{"compound": "Ag3AuS2", "space_group": "R32", "method": "r2SCAN", "conduction-band effective mass [m_e]": 0.51}
{"compound": "CaOsO4", "space_group": "I4_1/a", "method": "r²SCAN+rVV10", "remark": "doubtful", "conduction-band effective mass [m_e]": 2.12}
{"compound": "NbPtTl", "space_group": "F-43m", "method": "PBEsol", "conduction-band effective mass [m_e]": 0.15}
{"compound": "KLiZrF6", "space_group": "P312", "method": "HSE06", "remark": "doubtful", "conduction-band effective mass [m_e]": 7.38}
{"compound": "Ga2Si2O7", "space_group": "C2/m", "method": "LDA", "conduction-band effective mass [m_e]": 0.39}
{"compound": "Pb4Se2STe", "space_group": "Cmmm", "method": "r2SCAN", "remark": "doubtful", "conduction-band effective mass [m_e]": 0.15}
{"compound": "LiZrPdAl", "space_group": "F-43m", "method": "mTASK", "conduction-band effective mass [m_e]": 1.09}
{"compound": "SrLa2O2F4", "space_group": "I4/mmm", "method": "PBEsol", "conduction-band effective mass [m_e]": 0.74}